First-principles data

Formula, Space group, Case, Method, Remark, Result
HfNb3C2P2, P3m1, on the lattice of TiNb3C2P2, HSE12s+SOC, -, density of electronic states g(E) within roughly 0.2 eV on either side of the Fermi level 0.207 states/eV per atom
Ta2MnFeIr2Al2, P-4m2, -, DFT-PBEsol, -, density of electronic states g(E) within roughly 0.2 eV on either side of the Fermi level 0.226 states/eV per atom; spin polarization near E_F 71.89 %; highest spin moment of any atom 1.181 Bohr magnetons; MCA energy (positive for easy-axis anisotropy) -0.041 meV per atom; MAE per unit volume (positive for easy-axis anisotropy) -0.470 MJ/m³; orbital contribution to the magnetic moment of the most magnetic element 0.003 Bohr magnetons
intermetallic SrZn5, F-43m, in the SrAg5 lattice, MS-PBEl, -, density of electronic states g(E) within roughly 0.2 eV on either side of the Fermi level 0.380 states/eV per atom
praseodymium iridium silicide PrIrSi, P4/nmm, -, PBEsol+U, "doubtful: the run may have ended in a false, metastable or unconverged electronic or spin state", density of electronic states g(E) within roughly 0.2 eV on either side of the Fermi level 1.012 states/eV per atom; spin polarization near E_F 55.05 %; highest spin moment of any atom 2.387 Bohr magnetons